DFT results

| Formula | Symmetry | System | Functional | Remark | Result |
|---|---|---|---|---|---|
| clean Cu(111) | - | reaction SiMe2(C2H4CF3)(NMe2) → SiMe2(C2H4CF3)* + NMe2* (SiMe2(C2H4CF3)(NMe2) = (dimethylamino)dimethyl(3,3,3-trifluoropropyl)silane), slab cell with a surface area of 0.88 nm² | r2SCAN+rVV10 | this method missed its lab check on barriers; crowded by its periodic images | E<sub>a</sub> from the adsorbed state 1.80 eV; ΔE<sub>TS</sub> (vs. separated reactants) 0.67 eV |
| Al substituting for Si in a stack of amorphous SiO<sub>2</sub> sandwiched between TaN(001) electrodes, with 4.0 nm⁻² of excess O | - | in amorphous SiO<sub>2</sub>, 9.5 Å from the outermost electrode layer at interface 1, site with 4 O nearest neighbours, areal density 8.0×10¹³ cm⁻² | HSE06 | one site in one model; includes another atom's leaving its site | defect charge q for the Fermi level at that of the electrode -1 e; number of electrons transferred from the defect to the electrode (Bader) -0.46; minimum bond length at the Al atom (Al–O bond) 1.73 Å; Bader partial charge of Al 2.61 e |
| H-passivated GaN(0001) | - | reaction GaCl3(g) + H* → GaCl2* + HCl(g) (exchange with a surface group; the molecule's Cl atom bonds to the surface group's H atom, and the rest of the molecule stays on the surface) at a surface Ga atom, θ(H) = 3/4, in-plane cell area 1.05 nm² | r2SCAN+rVV10 | - | d(Cl–H) at the TS (bond formed) 1.66 Å; transition-state interatomic distance of the Ga–H bond broken in the reaction 1.99 Å; transition-state interatomic distance of the Ga–Cl bond broken in the reaction 2.48 Å; lower bound on the imaginary vibrational wavenumber of the transition state 935 cm-1 |
| NO* on Si-terminated tetragonal MoSi<sub>2</sub>(112) | - | lateral cell area: 1.24 nm² | r2SCAN+rVV10//rev-vdW-DF2 | not checked against measurements; the surface itself rearranges; at best metastable in rev-vdW-DF2; lies above a mixture of thinner and denser layers in rev-vdW-DF2 | average adsorption energy per adsorbate at a coverage of 8.1 nm⁻² (negative if bound) -2.48 eV |
| Ca/Hf co-substituted wurtzite AlN with cation-site fractions of 25% Ca and 25% Hf | - | zero pressure, one Al<sub>24</sub>Ca<sub>12</sub>Hf<sub>12</sub>N<sub>48</sub> SQS | HSE06 | this method missed its lab check | calculated energy gap (counting any defect levels) 2.77 eV |
| otherwise hydrogen-terminated Si(001) 2x1 surface with rebonded SB-type steps | - | reaction SnH4(g) → SnH3* + H* (dissociative adsorption) at two neighbouring rebonded atoms at a step's foot (bare Si and bare Si), lateral cell area of 4.73 nm² | RPBE//r2SCAN+rVV10 | not checked against measurements | E<sub>rxn</sub> (product vs. separated reactants) -2.35 eV |
| AlNi | Pm-3m | freestanding 0.46-nm-diameter nanowire oriented along the [100] direction, 4 atoms/cell, cell formula Al<sub>2</sub>Ni<sub>2</sub>, 300 K, I ∥ wire axis | PBEsol on rescaled r2SCAN geometries | not checked against measurements; the relaxation wasn't fully converged; its moments gain little, and may vanish with more k-points | ballistic Landauer conductance 4.32 G₀; ballistic conductance normalised to cross-sectional area 2.04 ×10¹⁵ S/m²; bulk-normalized ballistic conductance per area 2.05; σ/σ<sub>bulk</sub> (same constant τ) 1.41; majority-spin ballistic conductance fraction G<sub>maj</sub>/(G<sub>maj</sub> + G<sub>min</sub>) 57 % |
| clean Ru(0001) | - | reaction C5H14NSi* + H2 → SiMe3(NMe2) + H* at a full inhibitor layer of (dimethylamino)trimethylsilane (bound by SiMe3(NMe2) → SiC5H14N* + ½ H2; 1.9 per nm²), A = 1.57 nm², P = 10 Pa | transition-state theory on r2SCAN+rVV10 | this method missed its lab check on layers' densities and losses; a barrierless path may exist; includes a rearrangement of the surface; the adsorbed molecule has a nearly broken bond; the loss may only thin the layer | common logarithm of the net per-site reaction rate in s⁻¹ at 150 °C, competition from other reactions ignored -1.6; common logarithm of the net per-site reaction rate in s⁻¹ at 250 °C, competition from other reactions ignored 2.4; common logarithm of the net per-site reaction rate in s⁻¹ at 350 °C, competition from other reactions ignored 3.7; common logarithm of the net per-site reaction rate in s⁻¹ at 450 °C, competition from other reactions ignored 3.8 |
| gaseous Ga(vinyl)3⁺ | - | doublet, cation of: trivinylgallium | ωB97X-D3(BJ) | - | Hirshfeld charge of the gallium atom 0.60 e; least positive Hirshfeld charge on one vinyl ligand 0.00 e; most positive Hirshfeld charge on one vinyl ligand 0.38 e; unpaired spin population on gallium from Hirshfeld analysis 0.10; lowest Hirshfeld spin population on one vinyl ligand 0.02; highest Hirshfeld spin population on one vinyl ligand 0.81 |
| reactant complex of the gas-phase abstraction MoH2Cp2 + CH3 → MoHCp2 + CH4 | - | in the doublet electronic state | r2SCAN-D4//ωB97X-D3(BJ) | not checked against measurements | enthalpy relative to the separated reactants at 298 K -4.0 kJ/mol |
| unmodified ZrO<sub>2</sub>(-111) in the monoclinic phase | - | ordered monolayer of the phosphonic acid C4H11O3P (R-PO(OH)2 → RPO3H* + H*, R = butyl, H* on a surface anion), 4.51 molecules per square nanometre, with 2 in the computational cell | r2SCAN+rVV10 on rev-vdW-DF2 geometries | not checked against measurements; a proton has passed between the heads, so the equation gives their average form | reaction energy per molecule relative to the uncoated surface and gas-phase molecules (negative = favorable) -3.12 eV |
| Br<sub>2</sub>/hydroxylated anatase TiO<sub>2</sub>(001), terminal OH density 4.7 nm⁻² | - | 0.78 intact molecules per nm² | RPBE-D3//r2SCAN+rVV10 | not checked against measurements; the real surface's reconstruction is left out | E<sub>slab</sub>+ads − E<sub>slab</sub> − E<sub>ads</sub>,free -0.36 eV |
| the gas-phase dissociative electron attachment e⁻ + O2CH → CO2 + H⁻ | - | parent molecule: the neutral radical of the formato ligand | r2SCAN-D4//ωB97X-D3(BJ) | not checked against measurements | E<sub>th</sub> (thermochemical, 0 K) -1.00 eV |
| reaction HF* → F* + H* on Al-terminated θ-CuAl2(001) precovered with 10.9 F per nm² | - | lateral cell area: 1.46 nm² | RPBE//rev-vdW-DF2 | not checked against measurements; the surface itself rearranges; the layer rearranges into a lower form than its reference; the layer has a lower arrangement that the search missed; the search may have missed a lower arrangement of the layer; may include a further rebuilding of the surface | reaction energy relative to isolated adsorbed species, without coadsorbate interactions -1.68 eV |
| gas-phase reaction Bi(OiPr)3 + NH3 → Bi(NH2)(OiPr)2 + iPrOH | - | - | ωB97M-V//PBE0-D3(BJ) | not checked against measurements | reaction enthalpy change, ΔH<sub>rxn</sub> (298 K) 39.8 kJ/mol; ΔG<sub>rxn</sub> at 298 K and 1 bar 24 kJ/mol; ΔG<sub>rxn</sub> at 500 K and 1 bar 11 kJ/mol; ΔG<sub>rxn</sub> at 700 K and 1 bar -3 kJ/mol |
| polar orthorhombic (Pca21) HfO<sub>2</sub> with La on 12.5% of the cation sites and Nb on 12.5% of the cation sites | - | zero external stress, one special quasi-random Hf<sub>24</sub>La<sub>4</sub>Nb<sub>4</sub>O<sub>64</sub> cell, domain-wall-free switching with interchange of the spacer and polar layers | LDA | not checked against measurements | energy of the polarization-reversed state with respect to the starting state, for a fixed dopant arrangement -10.9 meV per formula unit; P<sub>s</sub> along c (ΔP/2) 53.0 μC cm⁻² |